Crystal  Symmetry  Method  Theoretical band gap Eg [eV]
LuSF  R-3m  r2SCAN  2.86